Simulation summary

Within HSE06, Ag on Ga's site in zinc-blende GaAs [F-43m] (in its lowest form at each charge) is found to have a lowest principal value of the elastic dipole (positive if it expands the crystal) (charge -1, Fermi level at the valence band top) of -2.0 eV, a middle principal value of the elastic dipole (positive if it expands the crystal) (charge -1, Fermi level at the valence band top) of 4.9 eV and a highest principal value of the elastic dipole (positive if it expands the crystal) (charge -1, Fermi level at the valence band top) of 4.9 eV.
Within DD-r2SCAN, a nearest-neighbor Cd_{Ga}–V_{P} pair in zinc-blende GaP (ground-state configuration in each charge state) (remark: the spin is unsure; not checked against measurements) is found to have a lowest principal value of the elastic dipole (positive if it expands the crystal) (charge -2, Fermi level at the valence band top) of -13.4 eV, a middle principal value of the elastic dipole (positive if it expands the crystal) (charge -2, Fermi level at the valence band top) of -11.6 eV and a highest principal value of the elastic dipole (positive if it expands the crystal) (charge -2, Fermi level at the valence band top) of 2.4 eV.
Y on Al's site next to Zn on Al's site in α-Al2O3 [R-3c] (in its lowest form at each charge) was studied in r2SCAN (remark: the supercell may bias an open shell's anisotropy; not checked against measurements), where its lowest principal value of the elastic dipole (positive if it expands the crystal) (charge +1, Fermi level at the valence band top) equals 24.7 eV, its middle principal value of the elastic dipole (positive if it expands the crystal) (charge +1, Fermi level at the valence band top) equals 27.7 eV and its highest principal value of the elastic dipole (positive if it expands the crystal) (charge +1, Fermi level at the valence band top) equals 30.4 eV.
A nearest-neighbor Be_{Si}–Fᵢ pair in 4H-SiC [P6₃mc] (ground-state configuration in each charge state) was studied in DD-r2SCAN (remark: not checked against measurements), where its lowest principal value of the elastic dipole (positive if it expands the crystal) (charge 0) equals 5.2 eV, its middle principal value of the elastic dipole (positive if it expands the crystal) (charge 0) equals 10.9 eV and its highest principal value of the elastic dipole (positive if it expands the crystal) (charge 0) equals 22.8 eV.
Within HSE06, a nearest-neighbor Se_{P}–V_{In} pair in zinc-blende InP (ground-state configuration in each charge state) (remark: the spin is unsure) is found to have a lowest principal value of the elastic dipole (positive if it expands the crystal) (charge 0) of -2.2 eV, a middle principal value of the elastic dipole (positive if it expands the crystal) (charge 0) of -2.2 eV and a highest principal value of the elastic dipole (positive if it expands the crystal) (charge 0) of 0.9 eV.
Within DD-r2SCAN, a nearest-neighbor N_{O}–Sb_{Sn} pair in rutile SnO₂ [P4₂/mnm] (ground-state configuration in each charge state) (remark: not checked against measurements) is found to have a lowest principal value of the elastic dipole (positive if it expands the crystal) (charge 0) of -1.2 eV, a middle principal value of the elastic dipole (positive if it expands the crystal) (charge 0) of -1.2 eV and a highest principal value of the elastic dipole (positive if it expands the crystal) (charge 0) of 0.0 eV.
A nearest-neighbor B_{Si}–Liᵢ pair in alpha-quartz SiO₂ [P3₂21] (ground-state configuration in each charge state) was studied in HSE06 (remark: the supercell may bias an open shell's anisotropy; not checked against measurements), where its lowest principal value of the elastic dipole (positive if it expands the crystal) (charge +1, Fermi level at the valence band top) equals -4.3 eV, its middle principal value of the elastic dipole (positive if it expands the crystal) (charge +1, Fermi level at the valence band top) equals -2.9 eV and its highest principal value of the elastic dipole (positive if it expands the crystal) (charge +1, Fermi level at the valence band top) equals 7.5 eV.
Within DD-r2SCAN, a nearest-neighbor Nb_{Hf}–Fᵢ pair in m-HfO₂ (ground-state configuration in each charge state) (remark: the supercell may bias an open shell's anisotropy; not checked against measurements) is found to have a lowest principal value of the elastic dipole (positive if it expands the crystal) (charge -1, Fermi level at the valence band top) of -0.9 eV, a middle principal value of the elastic dipole (positive if it expands the crystal) (charge -1, Fermi level at the valence band top) of 1.9 eV and a highest principal value of the elastic dipole (positive if it expands the crystal) (charge -1, Fermi level at the valence band top) of 5.7 eV.
A nearest-neighbor Y_{Zr}–Y_{Zr} pair in HfZrO₄ [Pc] (alloy with ordered site occupancies, energetically preferred defect structure taken separately for each charge) was studied in DD-r2SCAN (remark: the pair may not be bound; not checked against measurements), where its lowest principal value of the elastic dipole (positive if it expands the crystal) (charge -2, Fermi level at the valence band top) equals 12.7 eV, its middle principal value of the elastic dipole (positive if it expands the crystal) (charge -2, Fermi level at the valence band top) equals 23.4 eV and its highest principal value of the elastic dipole (positive if it expands the crystal) (charge -2, Fermi level at the valence band top) equals 24.7 eV.
Within DD-r2SCAN, Be on Ga's site next to Si on Ga's site in beta-Ga2O3 [C2/m] (in its lowest form at each charge) (remark: the supercell may bias an open shell's anisotropy; not checked against measurements) is found to have a lowest principal value of the elastic dipole (positive if it expands the crystal) (charge +1, Fermi level at the valence band top) of -15.5 eV, a middle principal value of the elastic dipole (positive if it expands the crystal) (charge +1, Fermi level at the valence band top) of -13.7 eV and a highest principal value of the elastic dipole (positive if it expands the crystal) (charge +1, Fermi level at the valence band top) of -8.8 eV.
Within r2SCAN, a nearest-neighbor Be_{Al}–V_{As} pair in zinc-blende AlAs [F4̄3m] (ground-state configuration in each charge state) (remark: not checked against measurements) is found to have a lowest principal value of the elastic dipole (positive if it expands the crystal) (charge 0) of -13.3 eV, a middle principal value of the elastic dipole (positive if it expands the crystal) (charge 0) of -13.3 eV and a highest principal value of the elastic dipole (positive if it expands the crystal) (charge 0) of -3.4 eV.
Within DD-r2SCAN, Li on Mg's site next to N on O's site in MgO [Fm-3m] (in its lowest form at each charge) (remark: the supercell may bias an open shell's anisotropy; not checked against measurements) is found to have a lowest principal value of the elastic dipole (positive if it expands the crystal) (charge 0) of 0.1 eV, a middle principal value of the elastic dipole (positive if it expands the crystal) (charge 0) of 2.6 eV and a highest principal value of the elastic dipole (positive if it expands the crystal) (charge 0) of 6.9 eV.
Interstitial Sn in rutile GeO2 [P42/mnm] (in the lowest form on its migration path) was studied in HSE06 (remark: not checked against measurements), where its lowest principal value of the elastic dipole (positive if it expands the crystal) (charge +4, Fermi level at the valence band top) equals 37.6 eV, its middle principal value of the elastic dipole (positive if it expands the crystal) (charge +4, Fermi level at the valence band top) equals 38.0 eV and its highest principal value of the elastic dipole (positive if it expands the crystal) (charge +4, Fermi level at the valence band top) equals 61.0 eV.
Within DD-r2SCAN, a nearest-neighbor Sc_{Ga}–Nᵢ pair in wurtzite GaN [P6₃mc] (ground-state configuration in each charge state) (remark: not checked against measurements) is found to have a lowest principal value of the elastic dipole (positive if it expands the crystal) (charge 0) of 14.4 eV, a middle principal value of the elastic dipole (positive if it expands the crystal) (charge 0) of 18.3 eV and a highest principal value of the elastic dipole (positive if it expands the crystal) (charge 0) of 28.9 eV.
A nearest-neighbor As_{B}–Si_{B} pair in cubic BAs [F4̄3m] (ground-state configuration in each charge state) was studied in HSE06 (remark: not checked against measurements), where its lowest principal value of the elastic dipole (positive if it expands the crystal) (charge 0) equals 20.0 eV, its middle principal value of the elastic dipole (positive if it expands the crystal) (charge 0) equals 28.9 eV and its highest principal value of the elastic dipole (positive if it expands the crystal) (charge 0) equals 33.0 eV.
Ga on Ge's site next to interstitial H in diamond-cubic Ge [Fd-3m] (in its lowest form at each charge) was studied in r2SCAN, where its lowest principal value of the elastic dipole (positive if it expands the crystal) (charge 0) equals 4.0 eV, its middle principal value of the elastic dipole (positive if it expands the crystal) (charge 0) equals 4.0 eV and its highest principal value of the elastic dipole (positive if it expands the crystal) (charge 0) equals 6.7 eV.